crystal	symmetry	system	theory	result
Y2In4O9	Cm	+1% biaxial strain in the (001) plane	PBEsol	volume 12.9 Å³/atom
tetragonal CrAl4	I4/m	without spin polarization	PBEsol	density of states within about 0.4 eV of the Fermi level 0.560 states/eV per atom; energy relative to the ferromagnetic start 15.16 meV per Cr atom